First-principles data

Ti2Ge3Si in C222_1, calculated at 600 K; r2SCAN meta-GGA (remark: metallic, and in good metals electrons carry most of the heat; by r2SCAN, their part is 53 W/(m K) at 300 K; the lattice part leaves out scattering by electrons, so may be too high); lattice thermal conductivity κL 4.0 W m-1 K-1; monoisotopic lattice thermal conductivity 4.1 W m-1 K-1; κ_lat (grain size 100 nm) 2.7 W m-1 K-1; phonon thermal diffusivity Dph 1.5 mm²/s; CV per unit volume 2.64 MJ/(m³ K); Cv-weighted anharmonic phonon linewidth as % of frequency 2.1